- Si4Ge3Sn [Cmm2], B substituting for Si (next to 1 Ge, 2 Si and 1 Sn), 1 in 16: BEEF-vdW calculated electronic gap between occupied and empty levels 0.000 eV
- B2 CoSc, Ir replacing Co, 1 out of 16: HSE12s (remark: doubtful: the moment doesn't fit the electron count, so bands are partly filled on this k-mesh) calculated electronic gap between occupied and empty levels 0.000 eV, total spin moment ms of the cell 7.25 μ_B, largest atomic spin magnetic moment 1.665 μ_B
- LiSrCrF6 (lithium strontium chromium fluoride) [P312], neutral interstitial Sr, 27 atoms per supercell: DD-RSH-CAM calculated electronic gap between occupied and empty levels 8.514 eV, total spin moment ms of the cell 11 μ_B, largest atomic spin magnetic moment 3.780 μ_B
- PbSe2 (lead selenide) [I4/mcm], C replacing Se, with 25% carbon: DFT-HSE06 (remark: doubtful: the cell isn't fully relaxed) calculated electronic gap between occupied and empty levels 0.153 eV
- Mo3InS3 (molybdenum indium sulfide) [P63/m]: DFT-HSE06 (remark: doubtful: the k-mesh, or the interpolation on it, may be too coarse) calculated electronic gap between occupied and empty levels 0.149 eV
- MgBi2F12 (magnesium bismuth fluoride) [P-1]: GW (G₀W₀@r2SCAN) calculated electronic gap between occupied and empty levels 6.139 eV
- Hg4Cd4S5Te3 [Pm], Sb replacing Te (site 1 of 3), 1 out of 6: DFT (LDA) (remark: doubtful: the moment doesn't fit the electron count, so bands are partly filled on this k-mesh) calculated electronic gap between occupied and empty levels 0.000 eV
- α-As2Te3 [C2/m], Sc replacing Te (site 1 of 3), 1 out of 18: rVV10 calculated electronic gap between occupied and empty levels 0.000 eV